First-principles data

sodium indium bismuth iodide (NaIn2BiI6) (#146), neutral I monovacancy (V_I) (site 1 of 2), 30-site supercell, all Δμ = 0 relative to the elemental phases by DFT (r2SCAN) => formation enthalpy 2.1 eV
lanthanum iridium rhodium silicide (La2Ir3RhSi4) (#21), In substituting for Si (In_Si) (next to 4 Ir and 1 Si), 1-in-12 replacement by DFT (PBEsol) => energy of substitution 2.0 eV
gallium aluminum carbide (GaAl2C) (#194) by DFT (r2SCAN) => ΔHf -0.1 eV atom⁻¹
NaBiHf2O6 (Imm2), neutral O vacancy (site 1 of 3), 30-atom cell, from the pure elements by DFT (r2SCAN) => formation enthalpy 6.2 eV
SrThCl6 (R-3), (10-10) surface, 9.8 Å film by DFT (r2SCAN) (remark: doubtful: it includes the strain energy of another functional's geometry) => γ_surf 0.3 J m-2
strontium manganese fluoride (SrMn2F6) (#12) by HSEsol (remark: not the ground state) => calculated electronic band gap 4.4 eV
SrCd2 (Imma) by WC => ΔHf -0.4 eV atom⁻¹
GaV4GeC2(11-20) (#187), 5.9 Å thin film by DFT (r2SCAN) => work function Φ 4.0 eV
Al4In2As3Sb3 (#156), neutral In monovacancy (V_In) (next to 4 As), 48-atom simulation cell by DFT (PBEsol) => average nearest-neighbor outward relaxation at the defect site -0.269 angstrom, largest displacement magnitude among host-lattice atoms 0.327 angstrom
copper mercury aluminum sulfide (CuHg2AlS4) (#82) by hybrid DFT (HSE06) (remark: doubtful: the differences between the cells may be largely numerical noise or rounding) => G_VRH 25.43 GPa, E_Hill 67.25 GPa, c11 85.26 GPa, c12 54.41 GPa, c13 52.32 GPa, c33 79.57 GPa
CaSrAs2P4 (#1) by PET-OMAD-S (machine-learned potential) => ΔHf -0.6 eV atom⁻¹
La4In2O (I4/mmm), (100) surface, 7.3 Å film by HSE03 => calculated electronic band gap 0.0 eV